Calculated properties

Within r2SCAN, Gd5Pt3 (No. 193) is found to have a Gd 5d partial density of states at the Fermi level per eV per Gd atom of 0.87, a Gd 4f partial density of states at the Fermi level per eV per Gd atom of 0.039 and a Pt 5d partial density of states at the Fermi level per eV per Pt atom of 0.19.
Within r2SCAN, CuFeAlSe4 (No. 91) is found to have a Cu 3d partial density of states at the Fermi level per eV per Cu atom of 0.14, a Fe 3d partial density of states at the Fermi level per eV per Fe atom of 0.25, an Al 3p partial density of states at the Fermi level per eV per Al atom of 0.024 and a Se 4p partial density of states at the Fermi level per eV per Se atom of 0.16.
Within r2SCAN, ZrCoGe3 (No. 65) is found to have a Zr 4d partial density of states at the Fermi level per eV per Zr atom of 0.52, a Co 3d partial density of states at the Fermi level per eV per Co atom of 0.51, a Ge 4s partial density of states at the Fermi level per eV per Ge atom of 0.020 and a Ge 4p partial density of states at the Fermi level per eV per Ge atom of 0.12.
Within r2SCAN, Y2CuGe6 (No. 38) is found to have an Y 4d partial density of states at the Fermi level per eV per Y atom of 0.30, a Cu 3d partial density of states at the Fermi level per eV per Cu atom of 0.067, a Ge 4s partial density of states at the Fermi level per eV per Ge atom of 0.024 and a Ge 4p partial density of states at the Fermi level per eV per Ge atom of 0.17.